First-principles data

formula	method	remark	work of interfacial separation [J/m2]
Pm-3m MgPd(110) on F-43m GaSb(110)	r²SCAN+rVV10	this method failed a lab check: work of separation	1.42